{"compound": "gas-phase dissociation Si(OMe) → Si + OCH3", "method": "CCSD(T)//ωB97X-D3(BJ)", "remark": "not checked against measurements", "bond dissociation energy at 0 K [eV]": 4.55}
{"compound": "process H2O2 + W(O)2(OH)(OW(O)2(OH)) → W(O)2(OH)2 + W(O)2(OH)(OOH) in the aqueous phase", "system": "undissociated molecules at 1 mol/L in pure water, no explicit solvent", "method": "ωB97M-V/SMD//B3LYP-D4", "remark": "checked against only a few measurements", "free energy of reaction ΔG_r (T = 25 °C) [kJ/mol]": 18.3, "electronic reaction energy ΔE [kJ/mol]": 23.0}
{"compound": "gas-phase dissociation SeHEt → SeEt + H", "method": "PBE0-D3(BJ)//ωB97X-D3(BJ)", "remark": "not checked against measurements", "bond dissociation energy at 0 K [eV]": 3.12}
{"compound": "HfO2", "space_group": "Pca21", "system": "interstitial O, charge -1, spin 1/2, about C1 symmetry, nucleus: Hf with 8 O at 2.05 to 2.32 Å, 4.31 Å from the atom with the most spin", "method": "hybrid DFT (HSE06)", "remark": "this charge is never the stable one; the electron may be partly the host's own", "N↑ − N↓ in the atom's Voronoi cell [electrons]": 0.018, "integrated p spin density inside the atomic PAW sphere [electrons]": 0.002, "d-orbital spin population in the atom's PAW sphere [electrons]": 0.015}
{"compound": "one Mo atom on free-standing monolayer 1H-MoSe2 with one Mo vacancy", "system": "where it lands, in a periodic sheet of 80 atoms", "method": "r2SCAN+rVV10", "highest occupied level relative to vacuum on the atom side [eV]": -5.00, "bottom empty electronic level, measured from the vacuum level on the side where the atom sits [eV]": -4.44}
{"compound": "Bi_3/H:Si(100)-(2×1), each dimer atom singly H-capped", "system": "unreacted with the surface", "method": "rev-vdW-DF2", "remark": "the same calculation in r2SCAN+rVV10 missed its lab check; rests on an intact structure that is metastable against reacting with the surface", "energy of the heaped or upright form less the flat-lying form [eV]": -0.04}
{"compound": "fcc Cu(100) with a single O adatom per supercell", "system": "102 Å² surface cell", "method": "PBEsol + Boltzmann transport", "remark": "the same calculation in r2SCAN missed its lab check", "surface diffuseness 1 − p (0 = fully specular)": 0.371, "resistivity increase due to surface scattering times film thickness, per surface, for thick films [μΩ cm nm]": 4.25, "per-defect diffuse scattering cross section [Å²]": 37.3, "surface-defect resistivity increase times thickness, referred to the clean surface, per 1 nm⁻² of defects [μΩ cm nm]": 4.28}
{"compound": "adsorbate-free Co(0001) against model SiOCH (methylated a-SiO2, 2.8 Si-bound CH3 and 1.4 OH per square nanometre)", "system": "initial uptake of bis(ethylcyclopentadienyl)ruthenium after the inhibitor aniline (100 Pa; a full layer wherever it stays), precursor at 10 Pa", "method": "transition-state theory on rev-vdW-DF2//r2SCAN+rVV10 (no better than guessing on published processes)", "remark": "this method missed its lab check on sticking probabilities; first steps on ideal surfaces, not a film's selectivity; one patch of a glass that a learned potential made; the limits are for a further step that takes 1 s or no time; the slab may have a lower form; this approach missed its lab check on selectivity; uptake on Co(0001) may be too high; uptake on SiOCH is rough", "lower bound on the uptake rate on Co(0001) relative to that on SiOCH at 150 °C, as log10": 12.8, "upper limit of log10 of the uptake rate on Co(0001) over that on SiOCH at 150 °C": 15.7}